Calculated properties

crystal & symmetry & theory & remark & hole eff. mass (directional harmonic avg.) [m0] \\
\hline
monoclinic La$_4$SeS$_3$O$_4$ & Cm & PBEsol & doubtful & 0.810 \\